DFT results

Compound	System	Theory	Remark	Barrier to diffusion (highest point of the easiest path through the glass, relative to the lowest site) [eV]
non-crystalline ZnSnO3	one H2 molecule, at the bottleneck of one simulation cell, centered 1.66 Å from the nearest atom of the unperturbed glass, shortest guest–host contact H···O 1.68 Å	rev-vdW-DF2 on r2SCAN+rVV10 geometries	not checked against measurements; a learned potential made the glass; for the intact gas, which may also react with the glass; the gas reacts beyond the saddle; the energy may include a settling of the glass; a lower path may be missing; a lower site may be missing	1.40
Si46N32C26H28 model of a-SiCN:H at 21 at% H	one NH3 molecule, at one cell's bottleneck, in a ring of 10 Si, 6 C and 4 N atoms, centred 1.79 Å from the nearest atom of the undisturbed glass, closest contact H to N 1.85 Å	PBE0-D3(BJ) on r2SCAN+rVV10 geometries	not checked against measurements; the glass is a bond-switching model; for the intact gas, which may also react with the glass; counted from a lower form of the glass	2.22